Calculated properties

Calculations on KSrSb in F-43m with PBEsol on HSE06 bands with spin–orbit coupling yield a mean mobility of electrons over crystal directions at room temperature of 209.5 cm2/V·s.
Calculations on rhombohedral TiSi3C4 in R3m with PBEsol on HSE06 bands with spin–orbit coupling yield a mean mobility of electrons over crystal directions at room temperature of 123.7 cm2/V·s, an electron mobility in the ab plane at room temperature of 166.6 cm2/V·s, an electron mobility (∥ c, 300 K) of 37.81 cm2/V·s, a hole mobility μh at room temperature (averaged over directions) of 82.84 cm2/V·s, a μh (⊥ c, 300 K) of 112.9 cm2/V·s and a hole mobility μh along [001] at room temperature of 22.68 cm2/V·s.
Calculations on tetragonal ordered Ga0.5Al0.5P in I-42d (-1.5% biaxial strain in the (001) plane) with PBEsol on HSE06 bands with spin–orbit coupling yield a mean mobility of electrons over crystal directions at room temperature of 401.9 cm2/V·s, an average in-plane electron mobility at room temperature (strain plane) of 329.4 cm2/V·s, an electron drift mobility at room temperature, perpendicular to the strain plane of 547.0 cm2/V·s, a hole mobility μh at room temperature (averaged over directions) of 235.1 cm2/V·s, an average μh in the strain plane at room temperature of 244.3 cm2/V·s and a hole mobility μh normal to the plane of strain at room temperature of 216.7 cm2/V·s.
Calculations on trigonal MgGeN2 in P3m1 with PBEsol on HSE06 bands with spin–orbit coupling yield a mean mobility of electrons over crystal directions at room temperature of 618.8 cm2/V·s, an electron mobility in the ab plane at room temperature of 667.8 cm2/V·s, an electron mobility (∥ c, 300 K) of 520.8 cm2/V·s, a μe along the stress axis at room temperature of 520.8 cm2/V·s and a mean transverse electron mobility (⊥ to the loading axis, 300 K) of 667.8 cm2/V·s.
Calculations on half-Heusler TiIrAs in F-43m (+1% biaxial strain in the (001) plane) with PBEsol on HSE06 bands with spin–orbit coupling yield a mean mobility of electrons over crystal directions at room temperature of 568.6 cm2/V·s, an average in-plane electron mobility at room temperature (strain plane) of 583.5 cm2/V·s, an electron drift mobility at room temperature, perpendicular to the strain plane of 538.9 cm2/V·s, a hole mobility μh at room temperature (averaged over directions) of 179.4 cm2/V·s, an average μh in the strain plane at room temperature of 171.8 cm2/V·s and a hole mobility μh normal to the plane of strain at room temperature of 194.7 cm2/V·s.
Calculations on tetragonal ordered In0.5Al0.5Sb in P-4m2 (at 2 GPa) with PBEsol on HSE06 bands with spin–orbit coupling yield a mean mobility of electrons over crystal directions at room temperature of 1284 cm2/V·s, an electron mobility in the ab plane at room temperature of 1184 cm2/V·s, an electron mobility (∥ c, 300 K) of 1484 cm2/V·s, a hole mobility μh at room temperature (averaged over directions) of 755.7 cm2/V·s, a μh (⊥ c, 300 K) of 825.4 cm2/V·s and a hole mobility μh along [001] at room temperature of 616.1 cm2/V·s. In experiments on In0.5Al0.5Sb (alloy, F-43m) at ambient pressure, the hole mobility is 80 cm²/(V s) (298 K). In experiments on In0.5Al0.5Sb (alloy, F-43m), the hole mobility is 80 cm²/(V s) (298 K, p-type).
Calculations on rhombohedral ZnAlAsSe in R3m (-1.5% biaxial strain in the (0001) plane) with PBEsol on HSE06 bands with spin–orbit coupling (remark: doubtful) yield a mean mobility of electrons over crystal directions at room temperature of 1072 cm2/V·s, an average in-plane electron mobility at room temperature (strain plane) of 994.3 cm2/V·s, an electron drift mobility at room temperature, perpendicular to the strain plane of 1227 cm2/V·s, a hole mobility μh at room temperature (averaged over directions) of 171.8 cm2/V·s, an average μh in the strain plane at room temperature of 229.4 cm2/V·s and a hole mobility μh normal to the plane of strain at room temperature of 56.67 cm2/V·s.
With PBEsol on HSE06 bands with spin–orbit coupling, we obtain for trigonal B3PAsSb in P3m1 (+0.8% uniaxial strain along [0001]) a mean mobility of electrons over crystal directions at room temperature of 855.3 cm2/V·s, a μe along the stress axis at room temperature of 887.3 cm2/V·s, a mean transverse electron mobility (⊥ to the loading axis, 300 K) of 839.3 cm2/V·s, a hole mobility μh at room temperature (averaged over directions) of 2140 cm2/V·s, a hole mobility parallel to the applied stress at room temperature of 706.6 cm2/V·s and a mean transverse hole mobility μh (⊥ loading axis, T = 300 K) of 2857 cm2/V·s.